N1 O1 Ta1 in #29 (wavelength: 193) was studied in DFT-HSE06, where its refractive index at 193 nm on HSE06's bands equals 2.24 and its birefringence at 193 nm on HSE06's bands equals 0.190.
Cr1 Fe1 O6 W1 in #149 (wavelength: 193) was studied in DFT-HSE06, where its refractive index at 193 nm on HSE06's bands equals 2.06 and its birefringence at 193 nm on HSE06's bands equals 0.105.
Al2 As5 Cu1 Ge1 Si1 in #5 (wavelength: 193) was studied in DFT-HSE06, where its refractive index at 193 nm on HSE06's bands equals 1.79 and its birefringence at 193 nm on HSE06's bands equals 0.048.